tetragonal Rb3NbO8 (space group I-42m), -1.5% biaxial strain in the (100) plane, other dimensions held by optB88-vdW → calculated smallest direct gap 3.043 eV
Pb6OS5 (space group C2/m) by DFT (PBE) → lattice constant a 21.57 Å, lattice constant b 4.173 Å, lattice constant c 7.166 Å, density 7.743 g/cm³, mean distance to the nearest neighbour 2.838 Å, β of the conventional cell 109.3 °
orthorhombic MgZn3O4 (space group Amm2) by WC → mean electron mass 0.22 m_e
cubic LaIn3 (space group Pm-3m) by DFT (r2SCAN) (remark: doubtful) → mean Fermi velocity 6.187 10⁵ m/s
rhombohedral GaAlO3 (space group R3m), on the lattice of InAlO3 by MACE-MPA-0 (machine-learned potential) → lowest optical phonon at the zone centre (negative if imaginary) 89.79 cm⁻¹
Mg2CdZnO4 (space group Pm), -0.8% biaxial strain in the (001) plane by DFT (r2SCAN) → calculated smallest direct gap 1.736 eV
orthorhombic Zr3TiO8 (space group Amm2) by DFT (r2SCAN) (remark: doubtful) → hole mass (harmonic mean over directions) 1.736 m_e
Ge3Si (space group P-6m2), -2% uniaxial strain along [0001] by DFT (LDA) → energy relative to the unstrained cell 4.735 meV/atom, uniaxial stress, positive in tension -3.457 GPa
In3GaTe2Se2, nanosheet, +2% uniaxial strain in its plane, at right angles to a shortest lattice vector by PBE+D3 → hole mass (harmonic mean over directions) 0.234 m_e
trigonal FePd2 (space group P-3m1) by DFT (PBE) → volume 14.5 Å³/atom
In3GaAl2Sb6 (space group P3m1) by PET-OMat-S (machine-learned potential) → lowest optical phonon at the zone centre (negative if imaginary) 23.28 cm⁻¹
orthorhombic perovskite cadmium metastannate by PBE+D3(BJ) → mean electron mass 0.16 m_e